First-principles data

r²SCAN predicts that Ni₂CoHf in No. 123 has an imaginary dielectric function ε_2 (interband only) at 0.5 eV of 21, an imaginary dielectric function ε_2 (interband only) at 0.75 eV of 22, an imaginary dielectric function ε_2 (interband only) at 1 eV of 23, an imaginary dielectric function ε_2 (interband only) at 1.25 eV of 22, an imaginary dielectric function ε_2 (interband only) at 1.5 eV of 22 and an imaginary dielectric function ε_2 (interband only) at 2 eV of 39.